Simulation summary

amorphous SiO2 with 1.4 free OH per nm², one impact of a neutral 15 eV Ar atom, incident along the normal, aimed at a point 0.1 Å from the highest Si atom, on a line that passes 1.28 Å from O at the top and 1.96 Å from H 0.1 Å above the top, slab at 0 K, depths below the host's highest atom, negative above it
functional: r2SCAN molecular dynamics
remark: one trajectory, not a mean; a learned potential made the glass
depth coordinate of the projectile at time 1.3 fs: -3.09 Å
depth coordinate of the projectile at time 8.8 fs: -2.46 Å
depth coordinate of the projectile at time 16.3 fs: -1.83 Å
depth coordinate of the projectile at time 25.3 fs: -1.16 Å
depth coordinate of the projectile at time 35.8 fs: -0.65 Å
depth coordinate of the projectile at time 40.3 fs: -0.56 Å

clean Pt(111), one impact of a neutral 4 eV Xe atom, incidence angle 45° from the surface normal, impact parameters 1.08 and 1.87 Å to two top-layer Pt atoms, slab at 0 K, depth measured from the topmost host atom, positive inward
functional: r2SCAN molecular dynamics
remark: one trajectory, not a mean
depth coordinate of the projectile at time 1.3 fs: -4.24 Å
depth coordinate of the projectile at time 27.2 fs: -3.79 Å
depth coordinate of the projectile at time 53.6 fs: -3.33 Å
depth coordinate of the projectile at time 80.1 fs: -2.86 Å
depth coordinate of the projectile at time 107.4 fs: -2.42 Å
depth coordinate of the projectile at time 137.1 fs: -2.07 Å

Si(100)-2×1 fully covered by F-Si-Si-F dimers, one impact of a neutral 35 eV Ar atom, incident along the normal, on a line that passes 1.31 Å from Si 2.5 Å below the top and 0.63 Å from Si 3.9 Å below the top, slab at 0 K, depths below the host's highest atom, negative above it
functional: r2SCAN molecular dynamics
remark: one trajectory, not a mean
depth coordinate of the projectile at time 570.8 fs: 2.71 Å

bare W(100), one impact of a neutral 15 eV He atom, incident along the normal, on a line that passes 1.86 Å from W at the top and 1.99 Å from W at the top, slab at 0 K, depths below the host's highest atom, negative above it
functional: r2SCAN molecular dynamics
remark: one trajectory, not a mean
depth coordinate of the projectile at time 17.4 fs: 0.90 Å
depth coordinate of the projectile at time 20.8 fs: 1.14 Å
depth coordinate of the projectile at time 22.8 fs: 1.22 Å
depth coordinate of the projectile at time 30.5 fs: 0.98 Å
depth coordinate of the projectile at time 41.7 fs: -0.49 Å
depth coordinate of the projectile at time 50.5 fs: -1.98 Å

clean Cu(111), one impact of a neutral 50 eV Ar atom, arriving at 90° to the surface plane, directed at a point 0.1 Å from the center of the broadest gap among the uppermost atoms, line of approach 1.36 and 1.47 Å from two top copper atoms, target at 0 K, depths beneath the host's outermost atom, negative toward the vacuum
functional: r2SCAN molecular dynamics
remark: one trajectory, not a mean
depth coordinate of the projectile at time 22.7 fs: -0.49 Å
depth coordinate of the projectile at time 29.2 fs: 0.14 Å
depth coordinate of the projectile at time 90.4 fs: 1.72 Å
depth coordinate of the projectile at time 213.7 fs: 0.06 Å
depth coordinate of the projectile at time 301.7 fs: -2.52 Å
depth coordinate of the projectile at time 353 fs: -4.46 Å

graphite (0001), one impact of a neutral 5 eV Ar atom, incidence angle 45° from the surface normal, impact parameters 1.47 and 0.92 Å to two top-layer C atoms, slab at 0 K, depth measured from the topmost host atom, positive inward
functional: r2SCAN molecular dynamics
remark: one trajectory, not a mean
depth coordinate of the projectile at time 1.3 fs: -3.44 Å
depth coordinate of the projectile at time 15.6 fs: -2.95 Å
depth coordinate of the projectile at time 28.6 fs: -2.52 Å
depth coordinate of the projectile at time 44.2 fs: -2.12 Å
depth coordinate of the projectile at time 49.4 fs: -2.05 Å
depth coordinate of the projectile at time 62.4 fs: -2.02 Å

single-layer MoS2 nanosheet, one impact of a neutral 5 eV Cl atom, incident at 90° to the surface plane, undeflected path 1.44 Å from one S and 1.89 Å from a second, both in the topmost layer, target temperature 0 K, depth increasing inward from the highest host atom
functional: r2SCAN molecular dynamics
remark: one trajectory, not a mean
depth coordinate of the projectile at time 89.7 fs: -1.70 Å
depth coordinate of the projectile at time 108.2 fs: -2.33 Å
depth coordinate of the projectile at time 127.2 fs: -2.94 Å
depth coordinate of the projectile at time 147.3 fs: -3.56 Å

bare m-HfO2(-111) surface, one impact of a neutral 15 eV Ar atom, incident along the normal, aimed at a point 0.1 Å from the highest atom, which is O, on a line that passes 0.10 Å from O at the top and 1.82 Å from Hf 0.9 Å below the top, slab at 0 K, depths below the host's highest atom, negative above it
functional: r2SCAN molecular dynamics
remark: one trajectory, not a mean
depth coordinate of the projectile at time 1.3 fs: -3.34 Å
depth coordinate of the projectile at time 8.9 fs: -2.69 Å
depth coordinate of the projectile at time 16.7 fs: -2.04 Å
depth coordinate of the projectile at time 25.8 fs: -1.42 Å
depth coordinate of the projectile at time 28.1 fs: -1.31 Å
depth coordinate of the projectile at time 66.8 fs: -1.18 Å

bare Mo(110), one impact of a neutral 25 eV Ar atom, incident along the normal, on a line that passes 0.87 Å from Mo at the top and 0.84 Å from Mo 2.1 Å below the top, slab at 0 K, depths below the host's highest atom, negative above it
functional: r2SCAN molecular dynamics
remark: one trajectory, not a mean
depth coordinate of the projectile at time 1.2 fs: -4.12 Å
depth coordinate of the projectile at time 7.1 fs: -3.47 Å
depth coordinate of the projectile at time 13 fs: -2.82 Å
depth coordinate of the projectile at time 19 fs: -2.17 Å
depth coordinate of the projectile at time 25.3 fs: -1.53 Å
depth coordinate of the projectile at time 30 fs: -1.19 Å